With r2SCAN+rVV10, we obtain for KZnSb [P63/mmc] a magnetic moment of 0.0 μB/atom.

Calculations on intermetallic YbCuAl [P-62m] with r2SCAN yield a magnetic moment of 0.0 μB/atom.

Calculations on InSnTeI [Pmn21] with vdW-DF3-opt2 yield a magnetic moment of 0.0 μB/atom.

Calculations on the sodium lanthanum rhodium hydride NaLaRhH6 [Pmmm] with r2SCAN+rVV10 yield a magnetic moment of 0.0 μB/atom.